DFT results

Calculations on Cu2BaSe2 (No. 62) with r²SCAN yield a formation energy of -1.05 eV per atom.
With r2SCAN, from the optical spectrum, we obtain for SnInCdY (No. 47) a plasma energy of the free electrons of 6.17 eV.